Task: estimate the r2SCAN+rVV10 result for H2 adsorbed on amorphous Al2O3 with an OH density of 7.2 per nm², holding the product of O-H* + MoOCl4 → O-MoOCl3* + HCl (cell footprint 1.11 nm²) (remark: one patch of a glass that a learned potential made; the slab has a lower form).
Answer: d(H_ads–Al_surf), shortest 2.48 Å and Bader charge of the adsorbate 0.00 e